Simulation summary

Calculations on a free-standing (100) film of 6 cation layers cut from rutile (P42/mnm) SnO2 (at +2% biaxial strain, bare) with r2SCAN+rVV10 (remark: not checked against measurements) yield a specific surface energy (mean of both faces, relative to the equally strained crystal) of 1.69 J m-2, an energy relative to the bulk rutile (P42/mnm) phase without strain of 581.7 meV per cation, an energy of the equally strained crystal that it was cut from relative to the bulk rutile (P42/mnm) phase without strain of 25.3 meV per cation and a magnitude of the vacuum-level step across the film of 0.00 eV.